Calculated properties

When an O atom (bonded to 1 In, 1 Ga and 1 Zn at 1.87 to 2.04 Å) in InGaZnO<sub>4</sub> in a low-density amorphous state at 5.24 g/cm³ (pristine structure from quench run 8) is calculated with r2SCAN with semicore states (remark: such values missed their lab check; a learned potential made the glass), the ¹⁷O C_Q is 5.07 MHz.